Simulation summary

orthorhombic Zn3O2Se (No. 36)
functional: HSE
net magnetization: 0.00 μB/atom

perovskite MgGeO3 (Pnma)
functional: r²SCAN
net magnetization: 0.00 μB/atom

rhombohedral AgGa2O4H (No. 166)
functional: r2SCAN+rVV10
net magnetization: 0.00 μB/atom

tetragonal TiGeO4 (No. 119)
functional: r²SCAN
net magnetization: 0.00 μB/atom